formula & symmetry & functional & phononic thermal conductivity κ$_{ph}$ parallel to the crystallographic a axis at 300 K from the BTE at the r2SCAN level [W/mK] & b-axis lattice thermal conductivity at 300 K from the Boltzmann transport equation with r2SCAN [W/mK] & lattice thermal conductivity κ$_{L}$ in the c direction at 300 K from the phonon BTE with the r2SCAN functional [W/mK] & thermal-conductivity-weighted median phonon mean free path at 300 K from r2SCAN BTE calculations [nm] & lattice contribution to the thermal conductivity at 300 K (directional average, single isotope per element, r2SCAN + BTE) [W/mK] & relative weight of four-phonon processes in the scattering of heat-conducting phonons at 300 K (r2SCAN Boltzmann transport) [%] \\
\hline
InS & P6$_{3}$/mmc & r2SCAN+rVV10 & 15.75 & 15.75 & 2.20 & 82.9 & 11.32 & 15.0 \\
AgGaSnSe$_{4}$ & I$\bar{4}$ & r2SCAN meta-GGA & 2.01 & 2.01 & 2.25 & 69.2 & 2.11 & 20.4 \\
ordered CdSiAs$_{0.5}$P$_{1.5}$ & C2 & r2SCAN meta-GGA & 9.93 & 10.00 & 10.54 & 368.2 & 10.29 & 9.0 \\
Ga$_{2}$GeO$_{5}$ & Pnnm & r2SCAN meta-GGA & 2.52 & 3.47 & 3.35 & 11.1 & 3.15 & 17.4 \\
MgTe & F$\bar{4}$3m & r2SCAN+rVV10 & 15.24 & 15.24 & 15.24 & 122.5 & 16.00 & 18.5 \\
Na$_{3}$OBr antiperovskite & - & r2SCAN meta-GGA & 2.09 & 2.09 & 2.09 & 2.8 & 2.09 & 29.6 \\
BaAu$_{2}$SiSe$_{4}$ & I222 & r2SCAN meta-GGA & 1.35 & 0.38 & 0.87 & 9.8 & 0.88 & 14.5 \\
LuAsO$_{4}$ & I4$_{1}$/amd & r2SCAN meta-GGA & 9.74 & 9.74 & 12.46 & 50.7 & 10.66 & 4.5 \\
Bi$_{4}$MgTe$_{7}$ & P$\bar{3}$m1 & r2SCAN+rVV10 & 1.81 & 1.81 & 0.49 & 22.6 & 1.38 & 7.8 \\
2H-AgGaO2 & P63/mmc & r2SCAN meta-GGA & 20.38 & 20.38 & 28.27 & 46.1 & 23.36 & 12.2 \\
Ge(TeO$_{3}$)$_{2}$ & P2$_{1}$/c & r2SCAN meta-GGA & 11.17 & 4.57 & 7.33 & 59.6 & 7.47 & 6.2 \\
Cu2WSe4 & I-42m & r2SCAN+rVV10 & 6.25 & 6.25 & 1.32 & 49.8 & 4.69 & 11.4 \\